Simulation summary

Crystal; Symmetry; Functional; Result
Cu2MgSiSe2S2; C2; DFT (r2SCAN); "largest linear electro-optic coefficient 1.09 pm/V; max. electro-optic FOM (n³r) 19.1 pm/V; maximum electro-optic figure of merit n³r/ε (ε along the field) 2.18 pm/V"
beta-tin tetraborate; -; DFT (r2SCAN); "largest linear electro-optic coefficient 7.30 pm/V; max. electro-optic FOM (n³r) 52.2 pm/V; maximum electro-optic figure of merit n³r/ε (ε along the field) 2.76 pm/V"
Y2Ag2SeS3; Cm; DFT (r2SCAN); "largest linear electro-optic coefficient 2.24 pm/V; max. electro-optic FOM (n³r) 40.8 pm/V; maximum electro-optic figure of merit n³r/ε (ε along the field) 2.45 pm/V"
cubic sodium thiophosphate; -; DFT (r2SCAN); "largest linear electro-optic coefficient 3.09 pm/V; max. electro-optic FOM (n³r) 23.9 pm/V; maximum electro-optic figure of merit n³r/ε (ε along the field) 2.15 pm/V; n 1.978"
rhombohedral calcium zirconate (CaZrO3); R3c; DFT (r2SCAN); "largest linear electro-optic coefficient 9.58 pm/V; max. electro-optic FOM (n³r) 77.5 pm/V; maximum electro-optic figure of merit n³r/ε (ε along the field) 3.44 pm/V"
monoclinic CH3NH3AsO2·H2O; P21; r2SCAN and r2SCAN+rVV10; "largest linear electro-optic coefficient 0.85 pm/V; max. electro-optic FOM (n³r) 3.91 pm/V; maximum electro-optic figure of merit n³r/ε (ε along the field) 0.65 pm/V"
tetragonal BeCdSi2P4; I-4; DFT (r2SCAN); "largest linear electro-optic coefficient 2.52 pm/V; max. electro-optic FOM (n³r) 72.4 pm/V; maximum electro-optic figure of merit n³r/ε (ε along the field) 6.47 pm/V"
tetragonal SrLa2Se4; I-42d; r2SCAN and r2SCAN+rVV10; "largest linear electro-optic coefficient 1.08 pm/V; max. electro-optic FOM (n³r) 21.8 pm/V; maximum electro-optic figure of merit n³r/ε (ε along the field) 1.16 pm/V"
tetragonal AgMg2GaTe4; I-42m; r2SCAN and r2SCAN+rVV10; "largest linear electro-optic coefficient 4.10 pm/V; max. electro-optic FOM (n³r) 72.1 pm/V; maximum electro-optic figure of merit n³r/ε (ε along the field) 8.10 pm/V"
hexagonal BaYSi4N7; P63mc; DFT (r2SCAN); "largest linear electro-optic coefficient 1.34 pm/V; max. electro-optic FOM (n³r) 14.4 pm/V; maximum electro-optic figure of merit n³r/ε (ε along the field) 1.22 pm/V"
AuSiP; R3m; DFT (r2SCAN); "largest linear electro-optic coefficient 1.04 pm/V; max. electro-optic FOM (n³r) 48.3 pm/V; maximum electro-optic figure of merit n³r/ε (ε along the field) 3.66 pm/V"
rhombohedral MgZr(SO4)3; R3c; DFT (r2SCAN); "largest linear electro-optic coefficient 2.74 pm/V; max. electro-optic FOM (n³r) 11.3 pm/V; maximum electro-optic figure of merit n³r/ε (ε along the field) 1.56 pm/V"